DFT results

formula & space group & theory & mean Bader charge (K) [e] & mean Bader charge (Lu) [e] & mean Bader charge (P) [e] & mean Bader charge (O) [e] \\
\hline
K3Lu(PO4)2 & P-3 & r2SCAN & 0.87 & 2.30 & 3.87 & -1.58 \\